Simulation summary

When the barium iron indium oxide Ba2FeInO5 in Imma, no. 74 is calculated with r2SCAN+U, the ρ is 6.10 g/cm³ and the decomposition energy ΔE_d (compound minus competing phases) is -36 meV/atom.
When K2FeH7 in Imm2 is calculated with DFT-r2SCAN, the ρ is 1.75 g/cm³, the decomposition energy ΔE_d (compound minus competing phases) is 2 meV/atom and the cohesion energy is 2.40 eV/atom.
When intermetallic Ca2Pd6Zn11 in R-3m, no. 166 is calculated with DFT-r2SCAN, the ρ is 7.81 g/cm³, the decomposition energy ΔE_d (compound minus competing phases) is 43 meV/atom, the cohesion energy is 2.85 eV/atom and the density of states at the Fermi energy is 0.48 per eV per atom.
We ran r2SCAN+U on the rubidium vanadium fluoride RbVF3 in P63/mmc, no. 194 and found that its ρ is 3.89 g/cm³.
We ran r2SCAN+U on CoMoO5P in C2/c, no. 15 and found that its ρ is 4.68 g/cm³.
When intermetallic LaEuCoAl6 in F-43m, no. 216 is calculated with DFT-PBE, the ρ is 4.84 g/cm³, the decomposition energy ΔE_d (compound minus competing phases) is 63 meV/atom, the cohesion energy is 3.95 eV/atom and the density of states at the Fermi energy is 0.70 per eV per atom.
When the magnesium manganese chloride MgMnCl4 in P2/m, no. 10 is calculated with r2SCAN+U, the ρ is 2.57 g/cm³ and the decomposition energy ΔE_d (compound minus competing phases) is 1 meV/atom.
We ran DFT-r2SCAN on CrWO4 in C2/m and found that its ρ is 7.95 g/cm³, its decomposition energy ΔE_d (compound minus competing phases) is -24 meV/atom and its cohesion energy is 6.15 eV/atom.
When the cesium lead indium oxide CsPb2InO6 in C2/m, no. 12 is calculated with r2SCAN+rVV10, the ρ is 6.20 g/cm³, the decomposition energy ΔE_d (compound minus competing phases) is 28 meV/atom and the cohesion energy is 4.03 eV/atom.
When the potassium uranium oxide KUO3 in Pm-3m, no. 221 is calculated with DFT-r2SCAN, the ρ is 6.77 g/cm³, the decomposition energy ΔE_d (compound minus competing phases) is -71 meV/atom and the cohesion energy is 6.17 eV/atom.
When LaRe2B2 in I4/mmm is calculated with DFT-r2SCAN, the ρ is 10.31 g/cm³, the decomposition energy ΔE_d (compound minus competing phases) is 100 meV/atom, the cohesion energy is 6.54 eV/atom and the density of states at the Fermi energy is 0.41 per eV per atom.
When Ta3Ni3B2P in P-62m is calculated with DFT-PBE, the ρ is 12.08 g/cm³, the decomposition energy ΔE_d (compound minus competing phases) is 48 meV/atom, the cohesion energy is 6.70 eV/atom and the density of states at the Fermi energy is 0.51 per eV per atom.
We ran DFT-r2SCAN on CmNiAl2 in Cmcm, no. 63 and found that its ρ is 8.23 g/cm³, its decomposition energy ΔE_d (compound minus competing phases) is -15 meV/atom, its cohesion energy is 4.49 eV/atom and its density of states at the Fermi energy is 0.45 per eV per atom.
We ran r2SCAN+rVV10 on Tl4TeO5 in P-1, no. 2 and found that its ρ is 9.42 g/cm³ and its cohesion energy is 3.60 eV/atom.
When Bi2TlO4I in P4/mmm, no. 123 is calculated with optB86b-vdW, the ρ is 9.07 g/cm³ and the decomposition energy ΔE_d (compound minus competing phases) is 17 meV/atom.
When the yttrium iridium germanide Y4Ir7Ge6 in Im-3m, no. 229 is calculated with DFT-r2SCAN, the ρ is 12.15 g/cm³, the decomposition energy ΔE_d (compound minus competing phases) is -71 meV/atom, the cohesion energy is 6.21 eV/atom and the density of states at the Fermi energy is 0.30 per eV per atom.